First-principles data

r²SCAN+SOC gives TaNbMo2 (P4/mmm) an average volume per atom of 16.6 Å³ per atom. DFT-LDA predicts that IrNiSi (P4/nmm) has an average volume per atom of 12.0 Å³ per atom.